DFT results

According to RPBE ΔSCF on r2SCAN+rVV10 geometries, a surface Pt atom (bonded to 9 Pt, and to Br of the adsorbate; level with the adsorbate-free surface's top heavy atom; one of 3 alike) beside reacted HBr (split into Br (on Pt) and H (on Pt)) on clean Pt(111) (adsorbate coverage of 0.94 per nm²) (remark: other products may be lower) has a Pt 4f7/2 binding energy (referenced to the Fermi level, calibrated to one measured line) of 70.95 eV and a Pt 4f7/2 core-level shift with respect to the substrate line of -0.11 eV.